First-principles data

r2SCAN+rVV10 run on C2/c BiVO4(010) on P43212 ZnP2(001) finished: interface separation energy = 0.858 J/m², d_min (film–substrate) = 2.01 Å, dipole-induced potential shift at the interface = 0.591 eV
DFT (r2SCAN) run on Tl₂Cu₂ZrTiTe₆ [C2/m] (remark: the magnetic order is undecided) finished: total magnetic moment per atom = 0.00 μ_B/atom
DFT (r2SCAN) run on TiGe2 on ZnS(110) finished: interfacial energy σ = 0.518 J/m²
r2SCAN+rVV10 with HSE06 band edges run on Cc Ga2S3(010) on R-3m CuInO2(11-20) finished: barrier height for holes going from Ga₂S₃ to CuInO₂ = 0.0894 eV, barrier height for electrons going from CuInO₂ to Ga₂S₃ = 1.38 eV
HSE06+SOC run on Al0.25Ga0.75As/GaAs on GaAs(001) finished: barrier height for electrons going from Al₀.₂₅Ga₀.₇₅As to GaAs = -0.174 eV, barrier height for holes going from Al₀.₂₅Ga₀.₇₅As to GaAs = -0.145 eV, calculated E_g(Al₀.₂₅Ga₀.₇₅As) = 1.62 eV, calculated E_g(GaAs) = 1.30 eV; vs observed: the interface of GaAs with Al0.25Ga0.75As: conduction band offset 0.2 eV (in size, approximate composition), valence band offset 0.1 eV (in size, approximate composition)
r2SCAN+rVV10 with HSE06 band edges run on film of BaF₂(111) [Fm3̄m] on CuAlS₂(110) [I4̄2d], lattice match 2 finished: barrier height for holes going from BaF₂ to CuAlS₂ = -4.51 eV, barrier height for electrons going from CuAlS₂ to BaF₂ = 1.19 eV
r2SCAN+rVV10 run on I4/mmm In(101) on P-43m Cu3NbSe4(110) (remark: this method failed a lab check: work of separation) finished: interface separation energy = 0.780 J/m²
r2SCAN+rVV10 with HSE06 band edges run on Fm-3m Pd(100) on P63mc BeO(10-10), fit 4 (remark: this method failed a lab check: a barrier's change between two metals on one substrate) finished: n-type SBH = 5.65 eV, p-type SBH = 3.94 eV
r2SCAN+rVV10 run on F-43m BeSe(110) on Cmcm CaPtO3(001), fit 2 finished: d_min (film–substrate) = 1.46 Å
HSE06+SOC run on In0.125Ga0.875As0.6875P0.3125/In0.5Al0.3125Ga0.1875P on GaAs(001) finished: barrier height for electrons going from In₀.₁₂₅Ga₀.₈₇₅As₀.₆₈₇₅P₀.₃₁₂₅ to In₀.₅Al₀.₃₁₂₅Ga₀.₁₈₇₅P = 0.200 eV, barrier height for holes going from In₀.₁₂₅Ga₀.₈₇₅As₀.₆₈₇₅P₀.₃₁₂₅ to In₀.₅Al₀.₃₁₂₅Ga₀.₁₈₇₅P = 0.559 eV, calculated E_g(In₀.₁₂₅Ga₀.₈₇₅As₀.₆₈₇₅P₀.₃₁₂₅) = 1.44 eV, calculated E_g(In₀.₅Al₀.₃₁₂₅Ga₀.₁₈₇₅P) = 2.20 eV
r2SCAN+rVV10 run on Co(0001)/rock salt-type CaO(001) (remark: this method failed a lab check: a work of adhesion's change between two substrates) finished: work of interfacial separation per unit area = 0.950 J/m², work of adhesion (limited to the metal's work of cohesion) = 0.952 J/m², equilibrium contact angle = 129 degrees
r2SCAN+rVV10 run on NaYS₂(0001) [R3̄m]/NaHoS₂(0001) [R3̄m], lattice match 3 finished: interface separation energy = 1.40 J/m², d_min (film–substrate) = 2.88 Å, dipole-induced potential shift at the interface = -0.0405 eV
r2SCAN+rVV10 with HSE06 band edges run on HgIn(011̄2) [R3̄m]/Si(100) [Fd3̄m] contact (remark: this method failed a lab check: a barrier's change between two metals on one substrate) finished: n-type SBH = 0.558 eV, p-type SBH = 0.558 eV
r2SCAN+rVV10 with HSE06 band edges run on film of Ca₃SiO(110) [Pnma] on Pd₃P₂S₈(0001) [P3̄m1] finished: barrier height for holes going from Ca₃SiO to Pd₃P₂S₈ = 2.12 eV, barrier height for electrons going from Pd₃P₂S₈ to Ca₃SiO = 0.146 eV
r2SCAN+rVV10 with HSE06 band edges run on In(101) [I4/mmm]/NbO₂(100) [I4₁/a] contact (remark: this method failed a lab check: a barrier's change between two metals on one substrate) finished: n-type SBH = 0.411 eV, p-type SBH = 1.11 eV
r2SCAN+rVV10 with HSE06 band edges run on Sb(0001) [R3̄m]/Si₃N₄(101̄0) [P6₃/m] contact (remark: this method failed a lab check: a barrier's change between two metals on one substrate) finished: n-type SBH = 3.65 eV, p-type SBH = 2.14 eV
r2SCAN+rVV10 with HSE06 band edges run on Al(111) [Fm3̄m]/Xe(111) [Fm3̄m] contact (remark: this method failed a lab check: a barrier's change between two metals on one substrate) finished: n-type SBH = 2.95 eV, p-type SBH = 4.02 eV
r2SCAN+rVV10 with HSE06 band edges run on Pb(110) [Fm3̄m]/AlN(112̄0) [P6₃mc] contact (remark: this method failed a lab check: a barrier's change between two metals on one substrate) finished: n-type SBH = 2.69 eV, p-type SBH = 2.95 eV
r2SCAN+rVV10 run on Os(0001)/Ta-terminated ε-Fe2N-type Ta₂N(0001) finished: work of interfacial separation per unit area = 6.71 J/m², work of adhesion (limited to the metal's work of cohesion) = 6.71 J/m², equilibrium contact angle = 32.7 degrees, interface spacing = 2.20 Å
r2SCAN+rVV10 run on P42/mnm IrO2(100) on F-43m AlSb(110) finished: d_min (film–substrate) = 1.80 Å, dipole-induced potential shift at the interface = 1.32 eV
r2SCAN+rVV10 run on FeBO₃(0001) [R3̄c]/Te₂O₅(100) [P2₁] finished: interface separation energy = 1.51 J/m², d_min (film–substrate) = 1.91 Å, dipole-induced potential shift at the interface = -0.0696 eV
r2SCAN+rVV10 run on Ge(100) [Fd3̄m]/GaSb(100) [F4̄3m] finished: interface separation energy = 1.37 J/m², d_min (film–substrate) = 2.42 Å, dipole-induced potential shift at the interface = 0.426 eV
r2SCAN+rVV10 run on Nb₅N₆(0001) [P6₃/mcm]/InAs(111)A [F4̄3m] finished: d_min (film–substrate) = 2.60 Å, dipole-induced potential shift at the interface = -0.120 eV
r2SCAN+rVV10 run on Fm-3m HfN(100) on P-3m1 Ta2C(0001) finished: interface separation energy = 3.14 J/m², d_min (film–substrate) = 2.80 Å, V_CPD = -2.86 eV